{"compound": "KTlCuBr6", "space_group": "P1", "method": "HSE06", "calculated band gap [eV]": 2.17}
{"compound": "C6H4CuN2O10", "space_group": "C2/c", "method": "HSE06", "calculated band gap [eV]": 2.97}
{"compound": "CaPdSi", "space_group": "P213", "method": "HSE06", "calculated band gap [eV]": 0.00}
{"compound": "Ca3SbP", "space_group": "R3c", "method": "r2SCAN+rVV10", "calculated band gap [eV]": 1.78}
{"compound": "BaAgTeCl", "space_group": "P4/nmm", "method": "HSE06", "calculated band gap [eV]": 2.18}
{"compound": "BaFeTeO6", "space_group": "P312", "method": "HSE06", "calculated band gap [eV]": 1.51}
{"compound": "Sr2InReN4", "space_group": "P-1", "method": "HSE06", "calculated band gap [eV]": 2.10}
{"compound": "C24H22Mn3N28", "space_group": "C2", "method": "HSE06", "calculated band gap [eV]": 1.81}
{"compound": "Zn3BeTe4", "space_group": "P-43m", "method": "GW (G₀W₀@r2SCAN)", "calculated band gap [eV]": 3.16}
{"compound": "TbOF", "space_group": "R-3m", "method": "HSE06", "remark": "4f levels left out", "calculated band gap [eV]": 6.56}
{"compound": "CsBiSnCl6", "space_group": "P312", "method": "HSE06", "calculated band gap [eV]": 3.74}
{"compound": "Fe2Ni9Sn", "space_group": "P4/mmm", "method": "HSE06", "calculated band gap [eV]": 0.00}
{"compound": "Sc4PTeSe2", "space_group": "P2/m", "method": "r2SCAN", "calculated band gap [eV]": 0.00}
{"compound": "C10H12I8N2Te", "space_group": "C2/c", "method": "HSE06", "calculated band gap [eV]": 1.53}
{"compound": "Sr4AsNTe", "space_group": "Cmcm", "method": "HSE06", "calculated band gap [eV]": 1.17}
{"compound": "Cs2TlRh3F12", "space_group": "R-3m", "method": "HSE06", "calculated band gap [eV]": 2.87}